Calculated properties

crystal; system; theory; remark; result
bare anatase TiO2(101); reaction NH3 → NH2* + H* (dissociative adsorption), 1.16 nm² cell; transition-state theory on RPBE//r2SCAN+rVV10; r2SCAN+rVV10 missed its lab check on barriers; "log10 of the reaction rate per free site (s⁻¹) from the gas phase at 1 Torr and 300 °C -2.5; log10 of the reaction rate per free site (s⁻¹) from the gas phase at 1 Torr and 400 °C -1.7; log10(k/s⁻¹) from the adsorbed state at 100 °C -3.0; log10(k/s⁻¹) from the adsorbed state at 200 °C 0.2; log10(k/s⁻¹) from the adsorbed state at 300 °C 2.2; log10(k/s⁻¹) from the adsorbed state at 400 °C 3.7"
Si0.5Ge0.5(100)-(2×1), with one F on each dimer atom; etch step F2(g) → F (on a further Ge and a further Si) + F (on the site's own Si), with the surface's Ge-Si parted (the first reaction of F2 near the Si-Ge dimer bond of (*Ge)2(*GeF)SiF), near the site: one Ge atom starts bonded to F at 1.74, Si at 2.40, Si at 2.41, Si at 2.46 Å, 1.22 nm² cell; transition-state theory on RPBE//r2SCAN+rVV10; "r2SCAN+rVV10 missed its lab check on barriers; another bond may react more easily; one random arrangement of the alloy; the saddle may be that of another motion"; "log10 of the reaction rate per free site (s⁻¹) from the gas at 1 Torr and 25 °C 0.2; log10 of the reaction rate per free site (s⁻¹) from the gas at 1 Torr and 250 °C 1.7; log10 of the reaction rate per free site (s⁻¹) from the gas at 1 Torr and 600 °C 2.6"
Ge(110) surface with each topmost Ge atom bonded to one H atom; etch step (*Ge)(*GeH)2Ge• + BCl3(g) → (*Ge)(*GeH)2GeCl + BCl2(g) (the dangling bond taking Cl from BCl3), supercell cross-section 1.36 nm²; transition-state theory on rev-vdW-DF2//r2SCAN+rVV10; "r2SCAN+rVV10 missed its lab check on barriers; semilocal DFT tends to lower or remove radicals' barriers; the products lie above the transition state"; "log10 of the reaction rate per free site in s⁻¹ from the gas phase at 1 Torr and 25 °C -16.3; log10 of the reaction rate per free site in s⁻¹ from the gas phase at 1 Torr and 250 °C -8.3; log10 of the reaction rate per free site in s⁻¹ from the gas phase at 1 Torr and 600 °C -3.8; log10(k/s⁻¹) for barrier crossing from the adsorbed state at 25 °C -10.2; log10(k/s⁻¹) for barrier crossing from the adsorbed state at 250 °C -0.3; log10(k/s⁻¹) for barrier crossing from the adsorbed state at 600 °C 5.0"
3C-SiC(001)-2×1 with the rest of the surface covered by H; "reaction C2H4(g) → C2H4* (addition to dangling bonds; one C atom bonds to the bare site) at a bare Si atom, neighbouring Si site occupied by H, cell area 1.52 nm²"; transition-state theory on rev-vdW-DF2//r2SCAN+rVV10; r2SCAN+rVV10 missed its lab check on barriers; "log10 of the reaction rate per free site in s⁻¹ from the gas at 1 Torr and 1100 °C 3.1; log10 of the reaction rate per free site in s⁻¹ from the gas at 1 Torr and 1350 °C 3.2; log10 of the reaction rate per free site in s⁻¹ from the gas at 1 Torr and 1600 °C 3.3"
SiO2(101) (α-cristobalite, 4.9 single silanols/nm²); reaction O-H* + ZnMe2 → O-ZnMe* + CH4 (first ligand exchange), slab area 1.63 nm² per cell; transition-state theory on r2SCAN+rVV10; this method missed its lab check on barriers; "log10 of the reaction rate per free site (s⁻¹) from the gas phase at 1 Torr and 100 °C 1.7; log10 of the reaction rate per free site (s⁻¹) from the gas phase at 1 Torr and 200 °C 1.6; log10 of the reaction rate per free site (s⁻¹) from the gas phase at 1 Torr and 300 °C 1.5; log10 of the reaction rate per free site (s⁻¹) from the gas phase at 1 Torr and 400 °C 1.5; log10(k/s⁻¹) from the adsorbed state at 100 °C 6.0; log10(k/s⁻¹) from the adsorbed state at 200 °C 7.3"
H-terminated C(001)-2×1 diamond; reaction SiH3(g) + H* → SiH4(g) (abstraction by a radical) at a surface C atom, periodic surface cell, 1.01 nm²; transition-state theory on rev-vdW-DF2//r2SCAN+rVV10; r2SCAN+rVV10 missed its lab check on barriers; "log10 of the reaction rate per free site in s⁻¹ from the gas at 1 Torr and 700 °C 1.6; log10 of the reaction rate per free site in s⁻¹ from the gas at 1 Torr and 900 °C 2.1; log10 of the reaction rate per free site in s⁻¹ from the gas at 1 Torr and 1100 °C 2.5"
Si(110) surface with each topmost Si atom bonded to one H atom; etch step (*Si)(*SiH)2Si(NH2) + HF(g) → (*Si)(*SiH)SiF(NH2) + *SiH2 (HF breaking the Si-Si chain bond), supercell cross-section 1.25 nm²; transition-state theory on RPBE//r2SCAN+rVV10; r2SCAN+rVV10 missed its lab check on barriers; "log10 of the reaction rate per free site in s⁻¹ from the gas phase at 1 Torr and 25 °C -27.2; log10 of the reaction rate per free site in s⁻¹ from the gas phase at 1 Torr and 250 °C -14.5; log10 of the reaction rate per free site in s⁻¹ from the gas phase at 1 Torr and 600 °C -7.7; log10(k/s⁻¹) for barrier crossing from the adsorbed state at 25 °C -22.0; log10(k/s⁻¹) for barrier crossing from the adsorbed state at 250 °C -7.3; log10(k/s⁻¹) for barrier crossing from the adsorbed state at 600 °C 0.6"
amorphous Si3N4 surface terminated with 4.3 NH2 and 4.3 NH per nm²; etch step (*N)3SiF + HCl(g) → (*N)2SiClF + *NH (HCl breaking the Si-N back bond), Si center, neighbors before reaction F (1.61 Å), N (1.74 Å), N (1.74 Å) and N (1.75 Å), scission of the 1.74 Å bond, 1.16 nm² cell; transition-state theory on rev-vdW-DF2//r2SCAN+rVV10; "r2SCAN+rVV10 missed its lab check on barriers; a higher saddle may lie on the way; its edge-sharing tetrahedra may be unusually reactive; one patch of a glass that a learned potential made; one site of one small amorphous model; the saddle covers only a later part of the step; the surface is metastable, as it has a lower form"; "log10 of the reaction rate per free site in s⁻¹ from the gas phase at 1 Torr and 250 °C -10.3; log10 of the reaction rate per free site in s⁻¹ from the gas phase at 1 Torr and 600 °C -5.3"
clean InP(110) surface; "reaction Sb(CH3)3(g) → Sb(CH3)2* + CH3* (dissociative adsorption; Sb(CH3)2 goes to the P atom and CH3 to the In atom) at two bonded surface atoms (bare In and bare P), slab area 1.47 nm² per cell"; transition-state theory on HSE06-D3(BJ)//r2SCAN+rVV10; "r2SCAN+rVV10 missed its lab check on barriers; a higher saddle may lie on the way"; "log10 of the reaction rate per free site (s⁻¹) from the gas phase at 1 Torr and 400 °C -4.5; log10 of the reaction rate per free site (s⁻¹) from the gas phase at 1 Torr and 550 °C -3.5; log10 of the reaction rate per free site (s⁻¹) from the gas phase at 1 Torr and 700 °C -2.8; log10(k/s⁻¹) from the adsorbed state at 400 °C -2.6; log10(k/s⁻¹) from the adsorbed state at 550 °C 0.1; log10(k/s⁻¹) from the adsorbed state at 700 °C 1.9"